Relaxed structures from a DFT study of these cases:
- bis(ethylcyclopentadienyl)ruthenium adsorbed on θ-TaN(0001), with a full layer of NH in the places of the next N
- the reaction N-H* + Ru(EtCp)2 → N-Ru(EtCp)* + EtCpH (Ru(EtCp)2 = bis(ethylcyclopentadienyl)ruthenium) on θ-TaN(0001), with a full layer of NH in the places of the next N

They can include metastable forms and reference structures, such as a clean host or a free molecule. Learned potentials proposed many of the starting structures, and made any amorphous part.

A slab (C7H20N48RuTa48), relaxed in r2SCAN+rVV10 with the first 36 atoms held:
124
Lattice="10.1499 0 0 -5.0749 8.79 0 0 0 32.5" pbc="T T F"
Ta 0 0 6
Ta 5.075 0 6
Ta 2.537 1.465 6
Ta 7.612 1.465 6
Ta 0 2.93 6
Ta 5.075 2.93 6
Ta -2.537 4.395 6
Ta 2.537 4.395 6
Ta 0 5.86 6
Ta 5.075 5.86 6
Ta -2.537 7.325 6
Ta 2.537 7.325 6
N 3.383 0 7.44
N 8.458 0 7.44
N 0.846 1.465 7.44
N 5.921 1.465 7.44
N -1.692 2.93 7.44
N 3.383 2.93 7.44
N 0.846 4.395 7.44
N 5.921 4.395 7.44
N -1.692 5.86 7.44
N 3.383 5.86 7.44
N -4.229 7.325 7.44
N 0.846 7.325 7.44
Ta 0 0 8.88
Ta 5.075 0 8.88
Ta 2.537 1.465 8.88
Ta 7.612 1.465 8.88
Ta 0 2.93 8.88
Ta 5.075 2.93 8.88
Ta -2.537 4.395 8.88
Ta 2.537 4.395 8.88
Ta 0 5.86 8.88
Ta 5.075 5.86 8.88
Ta -2.537 7.325 8.88
Ta 2.537 7.325 8.88
N 3.384 -0.001 10.315
N 8.456 0 10.314
N 0.845 1.465 10.314
N 5.921 1.465 10.316
N -1.691 2.93 10.315
N 3.385 2.93 10.314
N 0.845 4.395 10.314
N 5.921 4.395 10.316
N -1.693 5.86 10.314
N 3.384 5.861 10.315
N -4.229 7.324 10.314
N 0.846 7.326 10.314
Ta 5.074 0.004 11.771
Ta 10.148 0.001 11.767
Ta 2.536 1.469 11.766
Ta 7.613 1.466 11.771
Ta 0.001 2.93 11.769
Ta 5.077 2.93 11.772
Ta -2.537 4.394 11.77
Ta 2.536 4.391 11.765
Ta -0.002 5.859 11.767
Ta 5.074 5.856 11.771
Ta -2.54 7.328 11.769
Ta 2.535 7.323 11.769
N 3.38 0.015 13.183
N 0.847 1.466 13.174
N 5.921 1.469 13.185
N -1.678 2.93 13.182
N 3.375 2.931 13.153
N 0.846 4.394 13.174
N 5.92 4.392 13.183
N 3.379 5.845 13.181
N -1.69 5.871 13.175
N 0.84 7.324 13.178
N 5.913 7.327 13.179
N 3.385 8.781 13.176
Ta 7.626 1.465 14.643
Ta -0.011 2.929 14.644
Ta -2.521 4.397 14.638
Ta -0.022 5.868 14.625
Ta 5.075 5.862 14.64
Ta -2.542 7.333 14.64
Ta 2.534 7.318 14.638
Ta 0.004 8.789 14.64
Ta 5.049 8.78 14.626
Ta 2.535 1.482 14.659
Ta 5.084 2.932 14.681
Ta 2.536 4.377 14.653
N 3.455 2.931 15.848
N 5.942 1.436 15.883
N 8.456 2.931 15.888
N 5.948 4.423 15.871
N -1.69 5.863 15.876
N 3.391 5.882 15.873
N -4.228 7.336 15.884
N 0.846 7.312 15.881
N -1.674 8.762 15.872
N 3.381 8.787 15.877
N 0.887 1.5 15.955
N 0.885 4.354 15.953
H 0.599 0.868 16.702
H 0.597 4.939 16.736
H 3.389 0.014 16.883
H 5.951 1.407 16.894
H -1.675 2.931 16.901
H 5.983 4.442 16.878
H 3.35 5.844 16.883
H -1.718 5.911 16.887
H 5.919 7.275 16.895
H 0.837 7.367 16.892
H 3.353 8.736 16.888
Ru 1.948 2.902 17.221
H 5.13 2.975 17.943
H 4.797 5.42 18.4
C 4.76 3.31 18.917
H 3.135 0.857 18.999
C 2.635 1.814 18.975
C 3.279 3.096 18.952
C 2.262 4.099 19.011
H 2.425 5.167 19.043
H 0.459 1.27 19.093
C 1.221 2.038 19.063
C 0.986 3.44 19.093
H 0.021 3.923 19.154
C 5.186 4.751 19.172
H 6.275 4.838 19.161
H 5.215 2.656 19.67
H 4.831 5.105 20.142
